DFT results

Crystal	Symmetry	System	Method	Remark	Result
Pd$_{2}$Ni$_{2}$SnGe	P$\bar{1}$	-	MACE-MPA-0 (machine-learned potential)	-	heat of formation -0.36 eV per atom
Y3N2	R-3m	(11-20) surface, 5.2 Å film	r2SCAN+SOC	-	work function Φ 2.77 eV
KRbCdCl2Br2	Cmcm	-	DFT-r2SCAN	doubtful	hole conductivity effective mass (directional harmonic mean) 1.815 mₑ
La3PdSn3Ge2	P31m	neutral Pd-on-Ge antisite, 27-atom cell, from the pure elements	PET-OMAD-S (machine-learned potential)	-	defect formation energy -1.07 eV
Mg2CoBr6	P-31m	sheet, 2 layers	DFT-HSE06	-	ionization potential 7.83 eV
AgInS$_{2}$ (100)	Pmn2$_{1}$	4.1 Å film	BEEF-vdW	doubtful: it includes the strain energy of another functional's geometry	γ$_{surf}$ 0.26 J/m2
PdCo2NiGe2	P3m1	(11-20) surface, 8.0 Å film	DFT-r2SCAN	-	net magnetization 0.49 μB/atom
RbMgSbBr$_{6}$ (11$\bar{2}$0)	P312	3.5 Å film	SOGGA	doubtful: the cell's symmetry or starting geometry may have kept it from a lower structure	ionization potential 6.31 eV
ordered W$_{0.25}$Mo$_{0.75}$	Fm$\bar{3}$m	Fe incorporated on the Mo sublattice (Fe$_{Mo}$) (next to 4 Mo and 4 W), 16.7% Fe	BLYP	-	net spin magnetization integrated over the cell 1.94 Bohr magnetons; highest spin magnetic moment among all atomic sites 2.077 Bohr magnetons
Mn$_{5}$Si	P4/mmm	-	WC	-	DOS within ~0.2 eV of E$_{F}$ 1.081 states/eV per atom; spin polarization P close to the Fermi level 44.98 %; highest spin magnetic moment among all atomic sites 1.060 Bohr magnetons
TeS	C2	-	vdW-DF3-opt1	doubtful: it relaxed to a cell whose proportions differ from the given one's by over 8%	mean atomic volume 26.8 A^3/atom
MgYPd	P-62m	Ag substituting for Mg, 1 in 9	DFT-r2SCAN	-	lattice parameter a 7.450 Å; c 4.030 Å; average distance from the impurity site to the 12 nearest atoms 3.107 Å; change in cell volume per atom -0.678 %
Zn$_{2}$AgF$_{5}$	Cmcm	-	DFT-r2SCAN	-	heat of formation -2.20 eV per atom
RuRh$_{5}$Al$_{6}$ (001)	Immm	18.9 Å film	HSE03	-	DOS within ~0.2 eV of E$_{F}$ 0.221 states/eV per atom
Rh$_{3}$CuAl$_{4}$	Pmmm	neutral Cu vacancy (V$_{Cu}$), 32-atom cell, from the pure elements	DFT-r2SCAN	-	defect formation energy 0.40 eV
Mg2HgZn2Te5	Imm2	(100) surface, 6.7 Å film	HISS	-	computed smallest direct gap 2.824 eV
MgY2CoO6	R-3	(11-20) surface, 8.1 Å film	DFT-PBEsol	-	net magnetization 0.23 μB/atom
IrCo5Al6	Cmmm	(010) surface, 6.1 Å film	vdW-DF-cx	-	work function Φ 4.75 eV
Ag$_{2}$VAsO$_{6}$	P$\bar{1}$	Hf incorporated on the vanadium sublattice (Hf$_{V}$), 1 in 4	DFT-PBEsol	-	computed largest gap near E$_{F}$ 1.026 eV; computed occupied-unoccupied gap 0.057 eV
RhPt4	R-3m	Pd substituting for Pt (next to 12 Pt), 1 in 28	PET-MAD-S 1.6 (machine-learned potential)	-	ΔE$_{sub}$ -0.18 eV
Ru2Al3	I4/mmm	Bi substituting for Al (next to 6 Al and 8 Ru), 1 in 15	SevenNet-0 (machine-learned potential)	-	ΔE$_{sub}$ 2.03 eV
Ba$_{3}$ZnO$_{4}$	R$\bar{3}$c	neutral native Zn interstitial (Zn$_{i}$), 32-atom cell	DFT-r2SCAN	-	max. displacement of host atoms 0.450 Å
Cu$_{3}$NbS$_{2}$Te$_{2}$	Cmm2	-	Hartree-Fock	-	computed largest gap near E$_{F}$ 6.795 eV; computed occupied-unoccupied gap 6.795 eV
ScPb$_{2}$BiO$_{6}$ (010)	P2$_{1}$/c	11.7 Å film	N12	-	computed smallest direct gap 1.303 eV